{"compound": "B3GaN2P2", "space_group": "Cm", "system": "B_Ga⁰ (3-fold site), 32-atom cell, from the pure elements", "method": "PET-OMat-S (machine-learned potential)", "remark": "doubtful: it includes the strain energy of another functional's geometry", "formation energy E_f [eV]": -0.58}